Computed values

ωB97X-D3(BJ) run on the gas-phase ligand exchange Co(EtCp)2 + AlH3 → CoH(EtCp) + AlH2(EtCp) finished: transition-state entropy at 298 K and 1 bar (relative to the separated reactants, quartet path, step 1 of 2) = -139.4 J/(mol K), zero-point contribution to the transition-state enthalpy (relative to the separated reactants, quartet path, step 1 of 2) = 6.0 kJ/mol
DFT (r2SCAN) run on Si3Ge (P-4m2) doped with sulfur to 7.5×10²⁰ cm⁻³ (6.25% of the germanium sites), ordered alloy, periodic dopants in charge state q = 0, undoped lattice parameters from r2SCAN, w/o SOC (remark: not checked against measurements; its carriers are neither clearly free nor bound; the conduction band edge is ill-defined) finished: energy of the lowest split conduction-band-edge level in the doped crystal relative to the undoped edge = -0.302 eV, unfolding weight of the lowest-energy CBM sublevel = 71 %, ΔE of the second-lowest split CBM level (doped minus undoped) = 0.218 eV, spectral weight of the first excited sublevel of the split conduction band minimum (CBM) = 19 %
r2SCAN ΔSCF on HSE06 geometries run on a-Al2O3/β-Ga2O3(-201), O atom (bonded to 3 Al at 1.78 to 1.84 Å; 4.6 Å from the defect's centre; 3.6 Å into the amorphous Al2O3 from the other interface) at an O vacancy (charge +2; 5.4 Å into the amorphous Al2O3 from the interface) in a stack (remark: atoms' shifts narrowly missed their lab check; one small model of the interface; the glass has partly ordered; includes a wider rearrangement of the stack; atoms move off their sites; includes this model's interface dipole) finished: O 1s CLS vs. the mean O 1s line in pristine β-Ga2O3 = 1.30 eV
DFT (r2SCAN) run on ZrN in Fm-3m, in tension along [110], other stresses relaxed (remark: past the first instability in r2SCAN) finished: deformation energy ΔE at 22.5% strain in tension = 451.9 meV/atom, deformation energy ΔE at 25% strain in tension = 526.6 meV/atom, deformation energy ΔE at 27.5% strain in tension = 601.8 meV/atom, deformation energy ΔE at 30% strain in tension = 677.4 meV/atom, deformation energy ΔE at 32.5% strain in tension = 753.4 meV/atom, deformation energy ΔE at 35% strain in tension = 829.7 meV/atom
r2SCAN ΔSCF run on indium zinc oxide (amorphous, 1 In per 3 Zn), O atom (of a hydroxyl; neighbours Zn at 2.00 Å (which has 4 O), Zn at 2.01 Å (4 O), In at 2.24 Å (3 O); H at 1.006 Å; 1.01 Å from the defect) at interstitial H (charge -1; as a hydroxyl; nearest metals Zn at 2.3 Å, Zn at 2.4 Å, Zn at 2.4 Å, In at 2.7 Å and Zn at 2.8 Å) (remark: a learned potential made the glass; it may ionize in a larger cell; metals trap two of the electrons, and in HSE06 such forms are almost never as stable as charge +1; includes a lasting rearrangement of the glass; without the cell's charged background, about 0.2 eV higher per unit of positive charge) finished: O 1s binding energy relative to the average for oxygen in the defect-free film = 1.14 eV
transition-state theory on r2SCAN+rVV10 run on Zr adatom on Cu(110) (remark: this method missed its lab check on barriers; the adatom is metastable, as it's lower once it enters or rearranges the surface; the prefactor is assumed, and may be tenfold off; only a scale, as the barrier is under 3 kT) finished: atomic exchange rate per path, adatom with surface atom, at 25 °C = 1.1e+11 s⁻¹, atomic exchange rate per path, adatom with surface atom, at 100 °C = 1.9e+11 s⁻¹, atomic exchange rate per path, adatom with surface atom, at 250 °C = 3.6e+11 s⁻¹, atomic exchange rate per path, adatom with surface atom, at 400 °C = 5.1e+11 s⁻¹
HSE06 on r2SCAN geometries run on a-InGaZnO (In:Ga:Zn = 2:1:2), O atom (bonded to 1 In, 2 Ga and 1 Zn; 2.84 Å from the defect) at interstitial H (charge -1; as H on metal; nearest metals Ga at 1.7 Å, In at 1.8 Å, Zn at 3.0 Å, In at 3.0 Å and Zn at 3.1 Å) (remark: such values missed their lab check; a learned potential made the glass; usually not the lowest form at this charge; includes a lasting rearrangement of the glass) finished: ¹⁷O C_Q = 2.10 MHz
HSE06-D3(BJ)//r2SCAN+rVV10 run on clean 2×1 reconstruction of Si(001), using a four-dimer slab cell, neutral Pb atom on Si's site, 1.18 nm² simulation cell (remark: r2SCAN+rVV10 missed its lab check) finished: energy change on moving the atom from the ninth to the sixth layer = -0.03 eV
DFT (r2SCAN) run on underdense amorphous InGaZnO4 of density 5.24 g/cm³, 15 O atoms (those within 4 Å of the defect) at an O vacancy holding one H (charge -1; as H on metal; the missing O was bonded to 2 In and 1 Zn; nearest metals In at 1.5 Å, In at 1.8 Å, Zn at 2.1 Å, Ga at 3.3 Å and Zn at 3.5 Å) (remark: not checked against measurements; a learned potential made the glass; it may ionize in a larger cell; metals trap two of the electrons, and in HSE06 such forms are almost never as stable as charge +1; without the cell's charged background, about 0.2 eV higher per unit of positive charge) finished: average O 1s XPS binding-energy shift (initial-state approximation, referenced to the same atoms without the defect) = 0.01 eV
ωB97M-V/SMD//B3LYP-D4 run on aqueous Si-N acid hydrolysis of SiF3-NHSiF3 (SiN cluster model) with H3O⁺, extra explicit waters: 3, etchant: 1 M, mechanism: associative (remark: this method missed its lab check; probably too high, as the hydronium must stay beside the bond) finished: free energy of the Si–N bond-breaking transition state TS4 relative to the isolated reactants at 25 °C = 29.6 kJ mol⁻¹, Gibbs free energy change from the separated reactants to the product complex at 25 °C = 13.7 kJ mol⁻¹
RPBE//rev-vdW-DF2 run on an adlayer of dmap on Al-terminated Ni2Al3(10-11), 1.93 nm² cell, dmap: 1-dimethylamino-2-propoxide (remark: not checked against measurements; a forced packing, past saturation) finished: integral formation energy per adsorbate at 4.7 nm⁻² coverage, vs. CH4(g), H2O(g), NH3(g) and H2(g) = 6.20 eV
r2SCAN molecular dynamics run on bare C54-TiSi2(001), recoil ejection of Ti from the surface, kick along the outward normal to the Ti atom, which has 2 Ti-Ti and 8 Ti-Si bonds to the surface and lies 0.07 Å below the highest atom, 1.57 nm² cell at 0 K, one trajectory after a recoil of 7.239 eV finished: potential energy change ΔV at 9.79 fs along the trajectory = 0.82 eV, potential energy change ΔV at 20.92 fs along the trajectory = 1.99 eV, potential energy change ΔV at 33.46 fs along the trajectory = 3.14 eV, potential energy change ΔV at 45.49 fs along the trajectory = 4.00 eV, potential energy change ΔV at 62.5 fs along the trajectory = 4.97 eV, potential energy change ΔV at 79.49 fs along the trajectory = 5.60 eV
DFT (r2SCAN) run on θ-Al2O3 in C2/m, N on O's site next to interstitial H, charge 0, at a 3-fold site of O, Cs symmetry, local vibrational mode: the highest of 2, mainly a stretch of N-H finished: mode kinetic energy fraction on the defect H = 0.94, mode kinetic energy fraction on the defect N = 0.06
rev-vdW-DF2 run on CH3CHCH2 adsorbed on Al/Rh-terminated RhAl(110) precovered with 5.9 Al(CH3) per nm², 1.01 nm² cell finished: longest intra-adsorbate C-H bond length = 1.10 Å, longest C-C bond length in the adsorbate = 1.50 Å
r2SCAN ΔSCF on r2SCAN+rVV10 geometries run on bare Al(111), O atom (bonded to H and C, and to Al of the surface) of intact adsorbed iPrOH, coverage 0.91 per nm² (remark: not checked against measurements) finished: core-level O 1s binding-energy shift (relative to O bonded to H and C in gaseous iPrOH, after adding the adsorbate-free surface's work function) = -0.35 eV, initial-state part of the O 1s shift (relative to O bonded to H and C in gaseous iPrOH, after adding the adsorbate-free surface's work function) = 2.66 eV, final-state (screening) part of the O 1s shift (relative to O bonded to H and C in gaseous iPrOH, after adding the adsorbate-free surface's work function) = -3.01 eV
PBEsol ΔSCF on r2SCAN+rVV10 geometries run on Ir(111), with a quarter layer of O in fcc hollows (2×2), Cl atom (in Cl3OW; bonded to W, and to Ir of the surface; one of 3 alike) of reacted WOCl4 (split into Cl3OW (on Ir and O) and Cl (on Ir)), coverage 0.98 per nm² (remark: its lab check passed, but had no case like this; other products may be lower) finished: Cl 2p3/2 binding energy (referenced to the Fermi level, calibrated to one measured line) = 198.79 eV
r2SCAN+rVV10 run on clean AlAs(110) surface, neutral Sn atom on Al's site, 1.36 nm² simulation cell finished: Bader charge of Sn in the top atomic layer = 0.65 e, Sn Bader charge, second atomic layer = 0.78 e, Bader charge of Sn in the second subsurface layer = 0.82 e, net Bader charge of the tin atom in the fourth atomic layer = 0.84 e, net Bader charge on the Sn atom in the sixth atomic layer = 0.83 e
DFT (r2SCAN) run on a-InGaZnO (In:Ga:Zn = 1:1:2), O atom (bonded to 1 In and 3 Zn; 3.28 Å from the defect) at interstitial H (charge +1; as a hydroxyl; nearest metals Zn at 2.3 Å, Zn at 2.4 Å, Ga at 2.8 Å, Zn at 3.1 Å and Ga at 3.2 Å) (remark: such values missed their lab check; a learned potential made the glass) finished: ¹⁷O C_Q = -2.49 MHz, EFG asymmetry parameter η = 0.56
HSE06-D3(BJ)//r2SCAN+rVV10 with a ωB97M-V cluster correction run on OH-terminated amorphous SiO2 (4.1 OH nm⁻²), reaction O-H* + O-Sn(OH)3* → (O)2Sn(OH)2* + H2O (condensation; following O-H* + SnCl4 → O-SnCl3* + HCl and then O-SnCl3* + H2O → O-SnCl2(OH)* + HCl and then O-SnCl2(OH)* + H2O → O-SnCl(OH)2* + HCl and then O-SnCl(OH)2* + H2O → O-Sn(OH)3* + HCl; the grafted Sn is bonded to one O and one OH of the surface), computational cell spanning 1.45 nm^2 (remark: not checked against measurements; one patch of a glass that a learned potential made) finished: energy barrier = 0.49 eV, activation barrier for the reverse reaction, starting from the adsorbed products = 0.80 eV, effective activation barrier E_eff (maximum height of any state above any preceding state, desorption included) = 0.83 eV
DFT (r2SCAN) run on HfO2 in Pca21, N on O's site next to Y on Hf's site, charge 0, at a 3-fold site of O, C1 symmetry, atom: the defect's N, with 1 O, 3 Hf and 1 Y as neighbours finished: Einstein wavenumber ν̃_E in the stiffest direction with the remaining atoms held fixed = 714 cm^-1, ν̃_E (intermediate-stiffness axis, all other atoms fixed) = 518 cm^-1, single-atom vibrational frequency in the softest direction with all other atoms frozen = 426 cm^-1
PBEsol ΔSCF on r2SCAN geometries run on m-ZrO2(010) with TiN(001) top and bottom electrodes and 5.5 additional O atoms per nm², Ti atom (bonded to 5 N at 2.04 to 2.33 Å, 1 O at 2.12 Å and 1 Cl at 2.48 Å; bonded to the added Cl; in the electrode's outer plane) at interstitial Cl (2.3 Å into the monoclinic ZrO2(010) from the electrode's outer plane) in a stack (remark: atoms' shifts narrowly missed their lab check; one small model of the interface) finished: change in the same atom's Ti 2p binding energy on introducing the defect = 0.03 eV, ΔEB^initial(Ti 2p) vs. the same atom without the defect = 0.11 eV, core-hole screening contribution to the Ti 2p shift with respect to the same atom in the absence of the defect = -0.08 eV
DFT (r2SCAN) run on sellaite (MgF2), Bi(Mg) defect finished: unpaired-spin count for q = +2 = 1, unpaired-spin count for q = +1 = 0.0, unpaired-spin count for q = 0 = 1, unpaired-spin count for q = -1 = 0.0, unpaired-spin count for q = -2 = 1, unpaired-spin count for q = -3 = 0.0
LC-ωPBE-D3(BJ)/SMD//B3LYP-D4 with no outer waters run on aqueous conversion of [Y(C2H7O7P2)(H2O)6]²⁺ (square antiprismatic, singlet, ligand bound by 2 phosphoryl O, protonated at alcohol O and phosphoryl O ×3) to [Y(C2H7O7P2)(H2O)8]²⁺ (capped square antiprismatic, singlet, ligand bound by 1 phosphoryl O, protonated at alcohol O and phosphoryl O ×3), balanced by liquid water; ligand, in any protonation state: 1-hydroxyethane-1,1-diphosphonate (remark: not checked against measurements) finished: change in standard Gibbs free energy at 25 °C = 37.2 kJ mol⁻¹
ωB97M-V/SMD//B3LYP-D4 with 12 explicit outer waters run on aqueous-phase ligand exchange between [Sb(C2H3O2)(OH)2(H2O)] and C2H4O2 yielding [Sb(C2H3O2)2(OH)(H2O)] + H2O, ligand, in any protonation state: acetate (remark: not checked against measurements, and ωB97M-V/SMD's mean absolute error on binding constants is 2.5 log units) finished: log_10 K (25 °C) = 0.2, standard free energy of reaction (ΔG°_r, 25 °C) = -1.1 kJ mol⁻¹
binary-encounter-Bethe (BEB) theory on G0W0 levels//ωB97X-D3(BJ) run on gaseous Sn(NCO)4, name: tetrakis(isocyanato)tin (remark: not checked against measurements) finished: σ_ion (total, electron impact, 12 eV) = 0.0220 Å², σ_ion (total, electron impact, 15 eV) = 1.37 Å², σ_ion (total, electron impact, 20 eV) = 4.77 Å², σ_ion (total, electron impact, 30 eV) = 11.2 Å², σ_ion (total, electron impact, 50 eV) = 17.7 Å², σ_ion (total, electron impact, 70 eV) = 19.8 Å²
DFT (r2SCAN) run on Ru at the Rh(111)/TiN(001) coincidence interface, 1 solute per 1.00 nm², 16:11 surface unit cell match, twist angle 4.3°, TiN strain 2.4% and -0.8% (remark: not checked against measurements; an idealized interface, with no sites tried inside the TiN; the host has moments that may be an artifact) finished: ΔE_seg (free surface) for a solute moving from a bulk Rh substitutional site onto the Rh fracture surface, negative if bound = -0.09 eV
r2SCAN+rVV10 run on ZrO2:(Ca,Mo) in the polar Pca2₁ phase, on 6.25% and 6.25% of cation sites respectively, relaxed lattice parameters and positions (zero stress), one Zr28Ca2Mo2O64 SQS, no configurational averaging (remark: not checked against measurements) finished: average high-frequency dielectric constant ε∞ = 5.20
r2SCAN on HSE06 geometries run on hafnon (HfSiO4), La(Hf)–H(i) pair, charge -1, spin 1/2, about C1 symmetry, nucleus: O with 1 Si at 1.64 Å and 2 Hf at 2.12 to 2.20 Å, 2.14 Å from the atom with the most spin (remark: this charge is never the stable one; in a test radical the isotropic part was over 25% off the all-electron value) finished: a_iso(¹⁷O) = -28.0 MHz, anisotropic part b of the ¹⁷O hyperfine interaction (A∥ = a_iso + 2b) = -8.37 MHz
HISS run on an As vacancy near the interface of pseudomorphic In0.5Al0.5As on In0.5Ga0.5As(001), 0.7 Å into the In0.5Ga0.5As from interface 1, at a site bonded to 1 Al + 1 Ga + 2 In (remark: one site in one model; one charge is only metastable; the defect moves or rebonds away from this site; not converged with the cell's size; the same calculation in HSE06 missed its lab check) finished: (-1/-3) charge transition level above the VBM of In0.5Ga0.5As = 1.35 eV, (-2/-3) charge transition level above the VBM of In0.5Ga0.5As = 1.26 eV
r2SCAN with a full core hole run on amorphous In-Zn oxide (In:Zn = 2:1), O atom (neighbours Zn at 1.95 Å (which has 4 O), Zn at 2.02 Å (5 O), In at 2.18 Å (5 O), In at 2.44 Å (6 O)), defect-free, quenched sample 8, 1 eV broadening, energy scale calibrated to ZnO's measured peak (remark: such values missed their lab check; a learned potential made the glass) finished: O K-edge absorption threshold (taken at a cross-section of 0.25 Mb) = 531.52 eV, E_centroid (O K-edge XAS, 528–548 eV) = 538.32 eV, O K-edge XAS peak position (1st of 3 peaks) = 533.2 eV, hν at the 2nd of 3 O K-edge absorption maxima = 535.1 eV, O K-edge photoabsorption peak location (no. 3 of 3) = 538.8 eV
DFT (PBEsol) run on Pd at the Σ5 (001) twist boundary in body-centred cubic Mo, area per solute atom of 0.99 nm² (remark: the same calculation in r2SCAN missed its lab check) finished: solute segregation energy to the lowest-energy site from a substitutional site in bulk Mo (negative if bound) = -1.17 eV
binary-encounter-Bethe (BEB) theory on G0W0 levels//ωB97X-D3(BJ) run on gaseous VCl3(OtBu), name: (tert-butoxo)trichlorovanadium (remark: not checked against measurements) finished: σ_ion (total, electron impact, 70 eV) = 26.3 Å², σ_ion (total, electron impact, 100 eV) = 25.7 Å², σ_ion (total, electron impact, 200 eV) = 20.5 Å², σ_ion (total, electron impact, 500 eV) = 12.1 Å², σ_ion (total, electron impact, 1000 eV) = 7.33 Å²